compound & case & theory & remark & result \\
\hline
an isolated pair of neutral Sc and Te atoms & lowest electronic state found & scalar-relativistic r²SCAN & - & energy gap between the two lowest electronic configurations found at 0.3 Å 0.23 eV; energy gap between the two lowest electronic configurations found at 0.5 Å 0.73 eV; energy gap between the two lowest electronic configurations found at 0.8 Å 0.35 eV; energy gap between the two lowest electronic configurations found at 1.1 Å 0.19 eV; energy gap between the two lowest electronic configurations found at 1.2 Å 0.95 eV; energy gap between the two lowest electronic configurations found at 1.3 Å 0.51 eV \\
the gas-phase reaction HfCl4 + Si(O)(OSiH3)2 → Hf(OSiCl(OSiH3)2)Cl3 & second reactant: a molecular model of a silanone, which is an Si=O; surface modeled: silica & PBE0-D3(BJ)//ωB97X-D3(BJ) & not checked against measurements & enthalpy of reaction at 298 K -295.5 kJ/mol \\